Simulation summary

According to harmonic transition-state theory on optB88-vdW//rev-vdW-DF2, *COOH → *CO₂ + *H over Rh(100) (remark: the same calculation in rev-vdW-DF2 missed its lab check on barriers) has a log10 of the forward rate constant in s⁻¹ at 200 °C of 4.7, a log10 of the forward rate constant in s⁻¹ at 300 °C of 6.3, a log10 of the forward rate constant in s⁻¹ at 400 °C of 7.5 and a log10 of the reverse rate constant in s⁻¹ at 300 °C, per site at unit coverages of 5.7.
At the harmonic transition-state theory on RPBE//rev-vdW-DF2 level, the reaction MoO2(acac)2* → MoO2(acac)* + acac* on Mo(110) precovered with 4.6 H per nm² (1.75 nm² cell, acac: acetylacetonate) (remark: an adsorbed state may be short-lived; the barrier may be too high, as the path starts above the reactants' lowest state; only an estimate, as no saddle converged; may be too fast, as any rise to the separated fragments isn't counted; further bonds break past the saddle) shows a log10 of the forward rate constant in s⁻¹ at 200 °C of 3.9, a log10 of the forward rate constant in s⁻¹ at 300 °C of 5.5 and a log10 of the forward rate constant in s⁻¹ at 400 °C of 6.7.
At the harmonic transition-state theory on rev-vdW-DF2 level, the reaction H2* → 2 H* on Ni/Si-terminated NiSi(010) (axes b < a < c) (remark: this method missed its lab check on barriers) shows a log10 of the forward rate constant in s⁻¹ at 200 °C of 9.9, a log10 of the forward rate constant in s⁻¹ at 300 °C of 10.4, a log10 of the forward rate constant in s⁻¹ at 400 °C of 10.8, a log10 of the reverse rate constant in s⁻¹ at 300 °C, per site at unit coverages of 3.8 and a log10 of the probability of reaction per surface impingement from the gas at 300 °C of -3.8.
At the harmonic transition-state theory on rev-vdW-DF2 level, the reaction Co(tmeda)Cl2* → Co(CH3N(CH3)CH2CHN(CH3)CH3)Cl2* + H* on Si-terminated CoSi2(111) precovered with 6.1 Co per nm² (1.49 nm² cell, tmeda: tetramethylethylenediamine) (remark: this method missed its lab check on clean surfaces' barriers; an adsorbed state may be short-lived; the barrier may be too high, as the path starts above the reactants' lowest state; may be too fast, as any rise to the separated fragments isn't counted) shows a log10 of the forward rate constant in s⁻¹ at 200 °C of -0.3, a log10 of the forward rate constant in s⁻¹ at 300 °C of 1.8 and a log10 of the forward rate constant in s⁻¹ at 400 °C of 3.3.
At the harmonic transition-state theory on RPBE//rev-vdW-DF2 level, the reaction Ti(N(CH3)2)2Cl2* → Ti(N(CH3)2)Cl2* + N(CH3)2* on Si-terminated C54-TiSi2(111) precovered with 8.8 Si per nm² (cell cross-section 1.36 nm^2) (remark: DFT didn't follow the whole path; may be too fast, as any rise to the separated fragments isn't counted; the reactant is unbound in this method, so this means little) shows a log10 of the forward rate constant in s⁻¹ at 200 °C of 8.2, a log10 of the forward rate constant in s⁻¹ at 300 °C of 8.9 and a log10 of the forward rate constant in s⁻¹ at 400 °C of 9.3.
According to harmonic transition-state theory on optB88-vdW//rev-vdW-DF2, the reaction Mo(PF3)* → Mo* + PF3* on Mo/Si-terminated tetragonal MoSi2(110) (remark: the same calculation in rev-vdW-DF2 missed its lab check on barriers; a ligand is bound by another atom than usual; the saddle has no imaginary mode on a rigid slab) has a log10 of the forward rate constant in s⁻¹ at 200 °C of 10.6, a log10 of the forward rate constant in s⁻¹ at 300 °C of 10.9 and a log10 of the forward rate constant in s⁻¹ at 400 °C of 11.2.
At the harmonic transition-state theory on rev-vdW-DF2 level, on Ru(101̄1), the step SiH₂OC(CH₃)(CHC(CH₃)(O))(a) → acac(a) + SiH₂(a) (acac: acetylacetonate) (remark: this method missed its lab check on barriers; the barrier may be too low, as DFT didn't follow the whole path) shows a log10 of the forward rate constant in s⁻¹ at 200 °C of 12.4, a log10 of the forward rate constant in s⁻¹ at 300 °C of 12.6 and a log10 of the forward rate constant in s⁻¹ at 400 °C of 12.7.
According to harmonic transition-state theory on r²SCAN+rVV10//rev-vdW-DF2, Ir(C₂H₄)₂* → Ir(C₂H₄)* + C₂H₄* on Ir(100) (remark: the same calculation in rev-vdW-DF2 missed its lab check on barriers; a bond is so stretched that an adsorbate may be little more than its pieces) has a log10 of the forward rate constant in s⁻¹ at 200 °C of 10.6, a log10 of the forward rate constant in s⁻¹ at 300 °C of 10.9 and a log10 of the forward rate constant in s⁻¹ at 400 °C of 11.2.